DFT results

AlCu8 in I4/mmm, #139
functional: DFT-PBEsol
density of states within about 0.2 eV of the Fermi level: 0.311 states/eV per atom
shear modulus (Hill average): 58.48 GPa
Young's modulus (Hill average): 156.5 GPa
elastic constant C11: 267.5 GPa
elastic constant C12: 73.41 GPa
elastic constant C13: 141.8 GPa